HSE06 hybrid DFT predicts that a Nb-on-W substitution (Nb_W) in triclinic K2WO3S (P-1, No. 2) (on 1 of 4 sublattice sites) has an a-axis lattice constant of 13.15 Å, a b lattice parameter of 6.208 Å, a c-axis length of 7.736 Å, a mean dopant-site bond length (CN = 3) of 1.801 Å and a relative variation of the volume per atom of -0.044 %.
HSE06 hybrid DFT gives tetragonal cesium tetrachloroplatinate(II) (P4/mmm, No. 123) an a-axis lattice constant of 7.525 Å and a c-axis length of 4.766 Å.